- hydrogenated amorphous silicon nitride (SiN:H) with 20% H (modelled as Si44N62H26), reaction Si-H + H2S → Si-SH + H2 of one molecule with one Si-H bond, at one 1.47 Å bond picked for a low transition state, with the attacked Si bonded to 1 H and 3 N, and the leaving H to 1 Si, with the molecule beside it, before it reacts: r2SCAN+rVV10 (remark: the glass is a bond-switching model) QTAIM charge of the attacked Si center 2.96 e, Bader charge q(H) of the leaving atom -0.66 e, q_Bader(S of the molecule) -0.06 e, Bader charge q(H) of the transferred atom 0.00 e